Simulation summary

Q: What does r²SCAN give for B33 HfNi?
A: The lattice vibrational free energy at 50 K is 26 meV/atom, the lattice vibrational free energy at 100 K is 22 meV/atom, the lattice vibrational free energy at 200 K is 1 meV/atom, the lattice vibrational free energy at 298 K is -32 meV/atom, the lattice vibrational free energy at 600 K is -175 meV/atom and the lattice vibrational free energy at 1000 K is -425 meV/atom.